Computed values

- 1T-Se2Ta in P-3m1: DFT-LDA calculated band-gap energy 0.00 eV; vs measured: Se2Ta (phase not stated): band gap = 0 eV (a metal, no gap)
- B3Al5Sb7As in R3m: DFT (PBEsol) average volume per atom 24.2 Å³/atom
- hexagonal BiP2Sc3 in P6_3/mmc, -1.5% uniaxial strain along [0001]: hybrid DFT (HSE06) (remark: doubtful: the average over energy may be far from the value at the Fermi level itself, and can even change the other way) density of states N(E) averaged over approximately EF ± 0.4 eV 0.281 states/eV per atom
- rhombohedral In3Te4 in R-3m, +3% uniaxial strain along [0001]: TM density of states N(E) averaged over approximately EF ± 0.2 eV 0.205 states/eV per atom